Computed values

rev-vdW-DF2//r2SCAN+rVV10 gives NH₂ on β-Si₃N₄(0001) (6.0 Si-H/nm², 6.0 NH/nm²) (coverage 0.67 per nm², reacted: its N on 1 Si, H came loose from the slab, and in the surface 1 Si-H bond opened) (remark: not checked against measurements; other products may be lower) an E_ads for reactive adsorption from the gas phase (negative if exothermic) of -0.94 eV.
ωB97M-V//r2SCAN+rVV10 predicts that GaEt3 adsorbed on bare GaAs(110) (coverage 0.74 per nm², reacted: split into GaC4H10 (on As) and C2H5 (on Ga), 1 Ga-C bond opened) (remark: the same calculation in r2SCAN+rVV10 missed its lab check; other products may be lower) has an E_ads for reactive adsorption from the gas phase (negative if exothermic) of -1.71 eV.
HSE06-D3//r2SCAN+rVV10 predicts that MoCl5 adsorbed on fluorinated bixbyite In2O3(111), with 3.4 bridging F per nm² (coverage 0.56 per nm², reacted: split into MoOCl4 (with O from the surface, on F and In) and Cl (on In), 1 Mo-Cl bond opened) (remark: not checked against measurements; other products may be lower) has an E_ads for reactive adsorption from the gas phase (negative if exothermic) of -4.09 eV.
r2SCAN+rVV10 gives XeF₂ on non-crystalline HfO₂ with 6.7 F per nm² (coverage 0.84 per nm², reacted: split into Xe (unbound) and 2 × F (on Hf), 2 Xe-F bonds opened) (remark: not checked against measurements; one small patch, and a learned potential made the glass; the surface is metastable, as it has a lower form; other products may be lower) an E_ads for reactive adsorption from the gas phase (negative if exothermic) of -2.54 eV.
ωB97M-V//r2SCAN+rVV10 predicts that NO adsorbed on Ge(100)-(2×1), with one H on each dimer atom (coverage 0.78 per nm², reacted: its N on 2 Ge, inserted into a surface bond, and in the surface 1 Ge-Ge bond opened) (remark: not checked against measurements; other products may be lower) has an E_ads for reactive adsorption from the gas phase (negative if exothermic) of -0.41 eV.
rev-vdW-DF2//r2SCAN+rVV10 predicts that SiH₃(NiPr₂) on hydroxylated wurtzite-phase ZnO(0001) carrying 5.6 μ-OH groups per nm² (coverage 0.92 per nm², reacted: split into SiC6H16N (on O) and H (on Zn), 1 Si-H bond opened) (remark: not checked against measurements; the slab has an unscreened polarization field; other products may be lower) has an E_ads for reactive adsorption from the gas phase (negative if exothermic) of -1.88 eV.